Calculations on Sr<sub>3</sub>Sc(BO<sub>3</sub>)<sub>3</sub> (#148) with r2SCAN yield a magnitude of e²qQ/h at the B site of 2.65 MHz and a highest-frequency B NQR line of 1.33 MHz.

Calculations on Ac2ONI (I-4m2) with r2SCAN+rVV10 yield a magnitude of e²qQ/h at the I site of 71.2 MHz and a highest-frequency I NQR line of 21.4 MHz.

With r2SCAN+rVV10, we obtain for KBiZn<sub>2</sub>Cl<sub>8</sub> (#148) a magnitude of e²qQ/h at the Bi site of 12.2 MHz, a highest-frequency Bi NQR line of 2.03 MHz, a principal component of the electric field gradient at the zinc site of -5.09 ×10²¹ V/m², an EFG asymmetry parameter η at the Zn site of 0.00, a magnitude of e²qQ/h at the Zn site of 15.0 MHz and a highest-frequency Zn NQR line of 4.50 MHz.

With r2SCAN, we obtain for ordered SrMg<sub>0.5</sub>Zn<sub>1.5</sub>Ag<sub>2</sub> (#115) a magnitude of e²qQ/h at the Mg site of 0.929 MHz and a highest-frequency Mg NQR line of 0.279 MHz.

With r2SCAN, we obtain for HfNiRhCu (Pmmm) a magnitude of e²qQ/h at the Ni site of 15.0 MHz, a highest-frequency Ni NQR line of 8.63 MHz, a principal component of the electric field gradient at the rhodium site of -11.1 ×10²¹ V/m², an EFG asymmetry parameter η at the Rh site of 0.12, a principal component of the electric field gradient at the copper site of 2.94 ×10²¹ V/m² and an EFG asymmetry parameter η at the Cu site of 0.88.

With r2SCAN, we obtain for BaCa<sub>2</sub>Rh (#63) a magnitude of e²qQ/h at the Ca site of 1.59 MHz, a highest-frequency Ca NQR line of 0.341 MHz, a principal component of the electric field gradient at the rhodium site of -5.07 ×10²¹ V/m² and an EFG asymmetry parameter η at the Rh site of 0.41.

Calculations on PmZnSbO (#129) with r2SCAN yield a magnitude of e²qQ/h at the Sb site of 64.6 MHz, a highest-frequency Sb NQR line of 19.4 MHz, a principal component of the electric field gradient at the oxygen site of 0.011 ×10²¹ V/m², an EFG asymmetry parameter η at the O site of 0.00, a magnitude of e²qQ/h at the O site of 0.0070 MHz and a highest-frequency O NQR line of 0.0021 MHz.

Calculations on TiIrGa (#189) with r2SCAN yield a magnitude of e²qQ/h at the Ga site of 33.1 MHz and a highest-frequency Ga NQR line of 16.6 MHz.

With r2SCAN, we obtain for Ti3NbPd (C2/m) a magnitude of e²qQ/h at the Pd site of 103 MHz and a highest-frequency Pd NQR line of 27.4 MHz.

With r2SCAN, we obtain for NaSCN (#62) a magnitude of e²qQ/h at the S site of 36.9 MHz and a highest-frequency S NQR line of 18.5 MHz.

With r2SCAN, we obtain for MgNiGa (#74) a magnitude of e²qQ/h at the Ni site of 12.6 MHz, a highest-frequency Ni NQR line of 6.44 MHz, a principal component of the electric field gradient at the gallium site of -6.84 ×10²¹ V/m², an EFG asymmetry parameter η at the Ga site of 0.72, a magnitude of e²qQ/h at the Ga site of 28.3 MHz and a highest-frequency Ga NQR line of 15.3 MHz.

Calculations on NbCo2Ir (P4/mmm) with r2SCAN yield a magnitude of e²qQ/h at the Co site of 22.1 MHz and a highest-frequency Co NQR line of 4.63 MHz.

With r2SCAN+U, we obtain for Sr<sub>2</sub>BiNiO<sub>6</sub> (#14) a magnitude of e²qQ/h at the Bi site of 224 MHz, a highest-frequency Bi NQR line of 37.2 MHz, a principal component of the electric field gradient at the nickel site of -0.96 ×10²¹ V/m², an EFG asymmetry parameter η at the Ni site of 0.22, a magnitude of e²qQ/h at the Ni site of 3.78 MHz and a highest-frequency Ni NQR line of 1.90 MHz.

Calculations on Rh<sub>3</sub>CuIn<sub>2</sub> (#123) with r2SCAN yield a magnitude of e²qQ/h at the In site of 21.0 MHz and a highest-frequency In NQR line of 3.50 MHz.

Calculations on CeCrGe<sub>3</sub> (#194) with r2SCAN yield a magnitude of e²qQ/h at the Ge site of 12.8 MHz and a highest-frequency Ge NQR line of 2.13 MHz.

Calculations on C<sub>12</sub>H<sub>8</sub>N<sub>2</sub>O<sub>4</sub>S (#15) with r2SCAN+rVV10 yield a magnitude of e²qQ/h at the S site of 36.8 MHz and a highest-frequency S NQR line of 20.5 MHz.